First-principles data

formula  symmetry  system  theory  softest optical mode frequency at q = 0 (negative if unstable) [1/cm]
hexagonal Ba2AgAuBi2  P-6m2, no. 187  -2% uniaxial strain along [0001]  LDA  15.97